Calculated properties

compound	space group	case	method	remark	result
the reaction CH3CH2OH* → CH3CHOH* + H* on Rh(111) precovered with 3.0 CH2CHCH2 per nm²	-	1.01 nm² cell	harmonic transition-state theory on optB88-vdW//rev-vdW-DF2	the same calculation in rev-vdW-DF2 missed its lab check on clean surfaces' barriers	log10 k_fwd (s⁻¹) at 200 °C 4.3; log10 k_fwd (s⁻¹) at 300 °C 5.6; log10 k_fwd (s⁻¹) at 400 °C 6.5; log10 of the reverse rate constant in s⁻¹ at 300 °C, per site at unit coverages 7.9
gaseous NiMe2(tmeda)	-	name: dimethyl(tetramethylethylenediamine)nickel	ωB97X-D3(BJ)	-	Hirshfeld charge on Ni 0.01 e; Hirshfeld fragment charge per coordinated methyl group -0.23 e; Hirshfeld charge on the tetramethylethylenediamine ligand 0.44 e
MoP	P-6m2	Cl migration by the interstitial mechanism, on the way Cl takes a site of P and pushes that atom out	RPBE on rescaled r2SCAN geometries	not checked against measurements; the small cell strains the saddle, raising its energy; reaching this path from the most stable site may cost more	3D migration energy barrier Em without zero-point correction 2.47 eV; 3D diffusion barrier with r2SCAN zero-point correction 2.45 eV
monolayer SnS2 on a polar monolayer of α-In2Se3-type Al2Se3	-	1×1 on 1×1 cells, the polar layer strained to fit, as the polar layer's dipole switches from away from SnS2 to toward it	rev-vdW-DF2	not checked against measurements; rough, as the gap is nearly or fully closed	change in the electrostatic potential jump across the slab (upper minus lower vacuum) 2.845 V; VBO change (SnS2 edge minus polar-layer edge) -1.062 eV; shift of the SnS2 conduction band minimum relative to that of the polar layer -1.129 eV; relative electrostatic potential shift ΔV_avg (SnS2 atomic-site average minus polar-layer atomic-site average) 1.093 V
HfZrO4 (HZO)	Pc	N replacing O, O site, 2 Hf + 1 Zr neighbours at a mean 2.11 Å, net moment 1 μB at charge 0 and 0 μB at charge -1, metastable form at charge -1	DFT-r2SCAN	one charge is never the lowest (negative U); this method missed its lab check	(0/-1) thermodynamic transition level above the valence band edge 1.54 eV; (0/-1) thermodynamic transition level below the conduction band edge 2.92 eV
HfO2:(Y,V) in the polar Pca2₁ phase, on 3.12% and 3.12% of cation sites respectively	-	cell and ions relaxed to zero stress, single Hf30YVO64 SQS cell	r2SCAN+rVV10	not checked against measurements	theoretical electronic band gap (counting any defect levels) 1.88 eV
H/Si(100)-(2×1) at 1 ML coverage (one H on each dimerized Si)	-	band of the bend of CH bonded to two C and Ru (mixed with the C-C stretch of CH bonded to two C and Ru; the 2nd highest in wavenumber of 5 such; 2 modes per cell) at the reacting site after the step Si-H* + Ru(EtCp)(dmpd) → Si-Ru(EtCp)* + Hdmpd (dmpd = 2,4-dimethylpentadienyl), lateral cell size 1.2 nm²	rev-vdW-DF2	the product may have lower forms	intensity-weighted band center in the harmonic approximation 1188 cm⁻¹
ZnO:P (P63mc, [P] = 1.2×10²¹ cm⁻³, 2.78% of Zn sites)	-	periodic array of neutral dopants, undoped r2SCAN lattice, site symmetry m, no SOC	DFT-r2SCAN	not checked against measurements; another form is close in energy, and other methods may prefer it	Fermi energy measured from the bottom of the conduction band 0.950 eV
surface reaction Mo((CH3)3CN)2Cl2(a) → Mo((CH3)3CN)Cl2(a) + (CH3)3CN(a) on Mo(110) with a preadsorbed H density of 11.4 nm⁻²	-	simulation cell of 1.75 nm² in the surface plane	rev-vdW-DF2	this method missed its lab check on clean surfaces' barriers	reaction barrier measured from the adsorbed reactant 0.59 eV; apparent activation barrier, referenced to the gas-phase reactant -3.65 eV; change in apparent activation energy relative to the clean surface, both measured from the gas phase 1.45 eV
0.25 ML O(fcc)/Pt(111)-(2×2)	-	C atom (in C8H10O2Ru; bonded to 2 H, C and Ru; one of 2 alike) of the adsorbed product of the step Ru(dmbd)(CO)3 → Ru(dmbd)(CO)2* + CO* (dmbd = 2,3-dimethylbutadiene), areal coverage of 0.94 per square nanometer	RPBE ΔSCF on r2SCAN+rVV10 geometries	not checked against measurements; the program warned about the relaxation's electronic state; the product may have lower forms	core-level C 1s binding-energy shift (relative to C bonded to 2 H, C and Ru in gaseous Ru(dmbd)(CO)3, after adding the adsorbate-free surface's work function) -0.37 eV
single cobalt adatom on Ta(110) whose surface layer is a quarter Pd	-	-	transition-state theory on RPBE with r2SCAN+rVV10's prefactor	not checked against measurements; functionals disagree on its spin; the added element's arrangement is assumed	single-path hopping rate in the most favorable direction at 25 °C 0.64 s⁻¹; single-path hopping rate in the most favorable direction at 100 °C 230 s⁻¹; single-path hopping rate in the most favorable direction at 250 °C 190000 s⁻¹; single-path hopping rate in the most favorable direction at 400 °C 8.1e+06 s⁻¹
amorphous In-Ga-Zn oxide (In:Ga:Zn = 2:1:1)	-	O atom (neighbours Ga at 1.85 Å (which has 5 O), Zn at 1.90 Å (4 O), In at 2.21 Å (6 O)), defect-free, quenched sample 8, 1 eV broadening, energy scale calibrated to ZnO's measured peak	r2SCAN with a full core hole	not checked against measurements; a learned potential made the glass	σ_peak (O K-edge absorption, 1st of 3 peaks) 0.93 Mb; X-ray absorption cross-section σ at the 2nd of 3 O K-edge peaks 0.88 Mb; σ_abs at the 3rd of 3 O K-edge peaks 0.36 Mb
(Zn, Mo)-codoped t-ZrO2 (P42/nmc) with dopants on 3.12% and 3.12% of cation sites, respectively	-	cell and ions relaxed to zero stress, single Zr30ZnMoO64 SQS cell	r2SCAN+rVV10	-	mean interatomic distance from Zn to its bonded neighbors 2.064 Å
CH2CCHC(CH2)O* → CH2CCHCCH2* + O*, Al/Cu-terminated η2-CuAl(001), axes b < c < a	-	-	rev-vdW-DF2	not checked against measurements	ΔEr (each adsorbed species calculated separately) -0.20 eV
Ge4Se3S	P-1	Co replacing Ge, ordered alloy, host site 2i (neighbors: 1 × S, 2 × Se, ⟨d⟩ = 2.53 Å)	r2SCAN+rVV10 with HSE06 band edges	such peaks were too low in GaN; this method missed its lab check on levels	PL peak position for radiative electron capture by the 0 charge state 0.65 eV
excess Y atom in non-crystalline Ta50C25N25	-	atom relaxed after insertion at the largest voids, unweighted mean over sites	DFT-r2SCAN	not checked against measurements; a learned potential made the glass; an estimate, as the glass settled further at some sites	formation energy in the Y-rich limit (bulk Y reference) -0.40 eV
Ni3Si (trinickel silicide)	Pm-3m	Ag diffusion via vacancies, Ni-substitutional, in a pair with V_Ni, rich limits at Δμi = 0 or zero vacancy formation energy, whichever is reached first, without other compounds	PBEsol on r2SCAN geometries	the same calculation in r2SCAN missed its lab check; an upper bound; diffusion in real samples may be far faster	diffusion activation energy at the equilibrium vacancy concentration under Ni-rich conditions 2.62 eV; diffusion activation energy at the equilibrium vacancy concentration under Si-rich conditions 1.92 eV
gaseous Li(OAc)	-	name: (acetato)lithium	binary-encounter-Bethe (BEB) theory on G0W0 levels//ωB97X-D3(BJ)	not checked against measurements	⟨σ_ion v⟩ for Maxwellian electrons at kT_e = 2 eV 2.1e-16 m³/s; ⟨σ_ion v⟩ for Maxwellian electrons at kT_e = 3 eV 1.8e-15 m³/s; ⟨σ_ion v⟩ for Maxwellian electrons at kT_e = 5 eV 1.2e-14 m³/s; ⟨σ_ion v⟩ for Maxwellian electrons at kT_e = 10 eV 6.5e-14 m³/s
bare β-Ga2O3(010)	-	ordered monolayer of the sulfonic acid C18H38O3S (R-SO3H → RSO3* + H*, R = octadecyl, H* on a surface anion), coverage 1.46 molecules nm⁻², 1 per surface cell	BEEF-vdW on rev-vdW-DF2 geometries	not checked against measurements; the uncoated surface has a lower, rebuilt form	per-molecule reaction energy ΔEr (from the uncoated surface and gaseous reactant, ΔEr < 0 favorable) -4.21 eV
bare m-HfO2(001) surface	-	C atom (bonded to 3 F and C; C-F 1.33 to 1.36 Å, C-C 1.51 Å) of intact adsorbed hexafluoroacetylacetone (enol), areal coverage of 0.95 per square nanometer	PBEsol ΔSCF on r2SCAN+rVV10 geometries	its lab check passed, but had no case like this; the surface is metastable, as it has a lower form; at best metastable, as a reacted form is lower; a bond of the surface opens	EB(C 1s) (adsorbate-free surface E_vac = 0, calibrated to one experimental line) 297.73 eV
aqueous silicon–hydrogen bond oxidation in the SiH(SiH3)F–H cluster model of Si with H2O2 as the oxidizer	-	3 more waters included explicitly, 1 mol dm⁻³ etchant, oxidation proceeds stepwise	PBE0-D3(BJ)/SMD//B3LYP-D4	this method missed its lab check; the change with temperature is unreliable	log10 of the Eyring rate constant per bond (s⁻¹) at 80 °C and 1 M etchant -2.1
the aqueous oxidation of the Si-H bond of Si(SiH3)3-H (a cluster model of silicon) by HO2⁻	-	1 further explicit water, etchant at 1 mol/L, multistep oxidation	ωB97M-V/SMD//B3LYP-D4	this method missed its lab check; probably too high, as this functional overestimates saddles with a long O-O bond; with so few waters the barrier may be far off	gas-phase electronic contribution to the activation free energy at 25 °C -86.4 kJ mol⁻¹; continuum solvation correction ΔΔG_solv to the free-energy barrier at 25 °C 127.4 kJ mol⁻¹; ZPE part of the Gibbs barrier (25 °C) -1.6 kJ mol⁻¹; thermal enthalpy term ΔH‡_therm of the Gibbs energy of activation at 25 °C 1.8 kJ mol⁻¹; −TΔS‡ at 25 °C 44.6 kJ mol⁻¹
IrAl3	P63/mmc	Na3As-type crystal, [2-1-10] shear loading on (01-10), cell otherwise free to relax	DFT-r2SCAN	-	lowest phonon frequency at 21% shear strain (small-supercell wavevectors, translational modes excluded, negative if imaginary) 1.38 THz
H-passivated Ge(111) (one H per top Ge atom) in which 2.4 H/nm² have been swapped for F	-	reaction H(surface) + 1/2 F2(g) → F(surface) + 1/2 H2(g), lateral cell area of 1.25 nm²	HSE06//r2SCAN+rVV10	r2SCAN+rVV10 missed its lab check on metals	mean energy change of the reaction on going from zero to this coverage -3.11 eV
a bilayer of HfSSe (Se-Hf-S from the bottom) on HfSe2 midway between AbC AbC and AbC BcA stacking	-	sites lettered from the bottom, anions in capitals, strained to a common lattice	rev-vdW-DF2	not checked against measurements; sensitive to the choice of valence shells	ΔE_stack vs. AbC AbC 30.77 meV per unit cell; van der Waals gap (distance between facing atomic planes) 3.199 Å
the product complex of the gas-phase silylation Zr(N(CH3)2)4 + SiH4 → Zr(N(CH3)2)3(SiH3) + HN(CH3)2	-	singlet	ωB97X-D3(BJ)	-	S − S(separated reactants) at 298 K and 1 bar -145.1 J/(mol K); Hirshfeld charge of the first reactant fragment 0.16 e
non-crystalline In–Ga–Zn oxide with [In]:[Ga]:[Zn] = 5:1:6	-	Zn atom (bonded to 4 O; 3.37 Å from the defect) at interstitial H (charge -1; as a hydroxyl; nearest metals Zn at 2.6 Å, In at 2.7 Å, Ga at 2.8 Å, Zn at 2.8 Å and In at 2.8 Å)	HSE06 on r2SCAN geometries	such values missed their lab check; a learned potential made the glass; it may ionize in a larger cell; metals trap two of the electrons, and in HSE06 such forms are almost never as stable as charge +1	⁶⁷Zn NMR quadrupolar coupling parameter C_Q 21.2 MHz
extra Rh atom in amorphous SiOₓ with x = 1.5	-	charge state -1, EF at midgap, averaged over the lowest-energy site of each cell	DD-PBE0 on r2SCAN geometries	not checked against measurements; the glass is a bond-switching model	solution energy relative to a free Rh atom -2.30 eV
amorphous indium gallium oxide with an atomic In:Ga ratio of 2:1	-	no defects introduced	HSE06 on r2SCAN geometries	such values missed their lab check, which had only other elements; a learned potential made the glass	¹¹⁵In NMR quadrupolar coupling C_Q (mean absolute value, averaged over 8 melt-quench models) 214 MHz; mean absolute ¹¹⁵In quadrupolar coupling constant C_Q (minimum of 8 quenched samples) 200 MHz; average magnitude of the ¹¹⁵In quadrupole coupling constant C_Q, highest of 8 melt-quenched structures 228 MHz; 1σ scatter of the mean quadrupole coupling constant magnitude C_Q of ¹¹⁵In over 8 quenched samples 10 MHz
ZnInGaO4 (indium gallium zinc oxide)	R3m	Mn replacing Zn, ordered model, q = +1, spin moment 4 μB	DFT-r2SCAN	-	smallest eigenvalue of the on-site force-constant matrix of Mn 13.7 eV/Å²; intermediate principal on-site spring constant k_mid of manganese 13.7 eV/Å²; largest eigenvalue of the on-site force-constant matrix of Mn 22.0 eV/Å²
pristine Ir(111) slab	-	gain peak (mostly the C-H stretch of CH bonded to two C and Ru) in the infrared difference spectrum (after less before, reacting groups only, field normal to the surface, 20 cm-1 line width) of the step Ru(EtCp)2 → C14H17Ru* + H* (Ru(EtCp)2 dissociates at a C-H bond of an ethyl's CH3), lateral cell size 1.0 nm²	r2SCAN+rVV10	such values missed their lab check in r2SCAN+rVV10; the product may have lower forms	harmonic wavenumber 3228 cm⁻¹
WSe2 (tungsten diselenide)	-	W knock-on, 2H stacking, CN = 6 (Se), 150-atom cell, 0 K, cell parameters from r2SCAN+rVV10, launched in the [1 -0.71 -0.29 -0.73] direction, 24° off the nearest bond, miss distance 1.0 Å from the Se atom 2.3 Å in front, one MD trajectory, 27.1 eV PKA	r2SCAN molecular dynamics	-	distance of the primary knock-on atom (PKA) from its initial position at 1062.2 fs 3.12 Å